First-principles data

With BEEF-vdW on rev-vdW-DF2 geometries, we obtain for an ordered monolayer of the carboxylic acid C7HF5O2 (R-COOH → RCOO* + ½ H2, R = pentafluorophenyl) on Ir(111) (clean surface) (molecules packed at 3.14 per nm², 2 to a cell) (remark: this kind of calculation missed its lab check; such changes were mostly too negative) a change in work function on coating of -0.17 eV. Calculations on an ordered monolayer of the thiol C7H8S (R-SH → RS* + H*, R = benzyl, H* on a surface anion) on bare GaN(10-10) (4.06 molecules per nm², 2 per cell) with r²SCAN+rVV10 on rev-vdW-DF2 geometries (remark: this kind of calculation missed its lab check; such changes were mostly too negative) yield a change in work function on coating (the step in the vacuum level, with no band bending) of -0.85 eV. Calculations on an ordered monolayer of the amine C6H7N (R-NH2 → RNH2*, R = phenyl) on bare MgO(100) (4.55 molecules per nm², 2 per cell) with optB88-vdW on rev-vdW-DF2 geometries (remark: this kind of calculation missed its lab check; such changes were mostly too negative; not every molecule is bonded to the surface) yield a change in work function on coating (the step in the vacuum level, with no band bending) of -0.48 eV. With BEEF-vdW on rev-vdW-DF2 geometries, we obtain for an ordered monolayer of the carboxylic acid C7H5F9O2 (R-COOH → RCOO* + ½ H2, R = 1H,1H,2H,2H-perfluorohexyl) on Ni(111) (clean surface) (molecules packed at 3.21 per nm², 1 to a cell) (remark: this kind of calculation missed its lab check; such changes were mostly too negative) a change in work function on coating of 0.76 eV. With rev-vdW-DF2, we obtain for an ordered monolayer of the amine C8H19N (R-NH2 → RNH2*, R = octyl) on bare tetragonal SrTiO3(001), TiO2-ended (molecules packed at 4.95 per nm², 3 to a cell) (remark: this kind of calculation missed its lab check; such changes were mostly too negative) a change in work function on coating (the step in the vacuum level, with no band bending) of -2.88 eV. With r²SCAN+rVV10 on rev-vdW-DF2 geometries, we obtain for an ordered monolayer of the phosphonic acid C8H19O3P (R-PO(OH)2 → RPO3H* + ½ H2, R = octyl) on bare TiC(100) (4.29 molecules per nm², 2 per cell) (remark: this kind of calculation missed its lab check; such changes were mostly too negative) a change in work function on coating of -0.16 eV. Calculations on an ordered monolayer of the thiol C8H18S (R-SH → RS* + H*, R = octyl, H* on a surface anion) on pristine (110) surface of rutile GeO2 (molecules packed at 3.74 per nm², 2 to a cell) with r²SCAN+rVV10 on rev-vdW-DF2 geometries (remark: this kind of calculation missed its lab check; sensitive to the slab's thickness; such changes were mostly too negative) yield a change in work function on coating (the step in the vacuum level, with no band bending) of -1.84 eV. With BEEF-vdW on rev-vdW-DF2 geometries, we obtain for an ordered monolayer of the sulfonic acid C10H5F17O3S (R-SO3H → RSO3* + H*, R = 1H,1H,2H,2H-perfluorodecyl, H* on a surface anion) on bare wurtzite ZnO(10-10) (2.39 molecules per nm², 2 per cell) (remark: this kind of calculation missed its lab check; such changes were mostly too negative) a change in work function on coating (the step in the vacuum level, with no band bending) of 0.69 eV.